compound; space group; case; functional; result
TaW; Cmme, #67; (010) surface, thickness t = 4.6 Å; r²SCAN; average DOS within approximately ±0.2 eV of the Fermi level 1.234 states/eV per atom
Co2PdNi2; I4mm; (110) surface, 7.1 Å film; vdW-DF-cx; "average DOS within approximately ±0.2 eV of the Fermi level 1.234 states/eV per atom; spin polarization near the Fermi level -74.05 %; largest local spin magnetic moment μ_spin 1.897 Bohr magnetons"
Nb₃Te₄; P6₃/m, #176; (0001) surface, thickness t = 9.1 Å; GGA-PBE; average DOS within approximately ±0.2 eV of the Fermi level 0.818 states/eV per atom
Mg₂Zn; C2/c, #15; (001) surface, thickness t = 10.0 Å; GGA-PBE; average DOS within approximately ±0.2 eV of the Fermi level 0.346 states/eV per atom
ThCr2Si2-type BaRu₂As₂; -; (101) surface, thickness t = 7.8 Å; r²SCAN; average DOS within approximately ±0.2 eV of the Fermi level 0.820 states/eV per atom
tantalum monocarbide (TaC); -; (110)-oriented film, roughly 8 Å in thickness, outermost Ta sites occupied by Nb; optB86b-vdW; average DOS within approximately ±0.2 eV of the Fermi level 0.507 states/eV per atom
Ta₂NbGe₆; -; (001)-oriented film, film thickness ca. 14 Å, {0001} surface in the underlying hexagonal setting; r²SCAN; average DOS within approximately ±0.2 eV of the Fermi level 0.616 states/eV per atom
TiNbO₄; -; (100)-oriented film, thickness ≈ 10 Å, indexed as {110} in the underlying tetragonal cell, S substituted for the outermost O; GGA-PBE; "average DOS within approximately ±0.2 eV of the Fermi level 0.452 states/eV per atom; spin polarization near the Fermi level 33.23 %; largest local spin magnetic moment μ_spin 0.500 Bohr magnetons"
AlWRu; P3m1; (11-20) surface, 5.7 Å film; GGA-PBEsol; average DOS within approximately ±0.2 eV of the Fermi level 0.809 states/eV per atom
titanium monosilicide (TiSi); Cmmm, #65; (100) surface, thickness t = 9.1 Å; WC; average DOS within approximately ±0.2 eV of the Fermi level 0.793 states/eV per atom
NbPS; Immm, #71; -; r2SCAN+rVV10; average DOS within approximately ±0.2 eV of the Fermi level 0.591 states/eV per atom
β-cobalt; -; (110) surface, thickness t = 6.1 Å; GGA-PBEsol; "average DOS within approximately ±0.2 eV of the Fermi level 1.198 states/eV per atom; spin polarization near the Fermi level -74.26 %; largest local spin magnetic moment μ_spin 1.815 Bohr magnetons"